Calculated properties

Within PBE0, La substituting for Hf adjacent to Y substituting for Hf in ferroelectric orthorhombic hafnium oxide (remark: the host may rearrange around La_Hf–Y_Hf(+2); the host may rearrange around La_Hf(+1); the host may rearrange around Y_Hf(+1)) is found to have an E_b for (La_Hf–Y_Hf) (q = +2) formed from La_Hf (q = +1) + Y_Hf (q = +1) (isolated defects minus complex) of 0.69 eV.